First-principles data

Compound; Case; Theory; Remark; Isotropic Zr-91 hyperfine coupling of the atom with the most spin (charge state +1) [MHz]
an O vacancy near the interface of ZrO2/SiO2 on Si(001); 4.7 Å into the amorphous ZrO2 from interface 3, the second interface of SiO2 with ZrO2, at a site bonded to 3 Zr; HSE06; "one site in one model; this method missed its lab check"; -272.5